a free-standing (101) film of 6 cation layers cut from tetragonal (P42/nmc) Hf0.5Zr0.5O2, indexed on a 3.6 × 3.6 × 5.2 Å cell, Hf and Zr in alternate planes, bare, doped with 1 Zn for Hf and 1 O vacancy per 45 Å² cell, dopants in the outermost cation layer
functional: r2SCAN+rVV10
remark: this method missed its lab check; the doped film is only metastable; the doped film is only metastable with the dopants in the middle; includes a rearrangement of a face with the dopants in the middle
ΔE_seg from the slab center, negative if favorable: -1.041 eV per Zn